Calculated properties

| compound | symmetry | system | method | lowest of the three local vibrational mode energies of O (host atoms fixed) [meV] | second-lowest of the three local vibrational mode energies of O (host atoms fixed) [meV] | vibrational quantum hν of O in a rigid host (stiffest of three modes) [meV] |
|---|---|---|---|---|---|---|
| Pd2Si | P-62m | interstitial O, another low site, O next to 2 Si, 1.75 Å from the nearest ideal Si site | r2SCAN | 21 | 21 | 77 |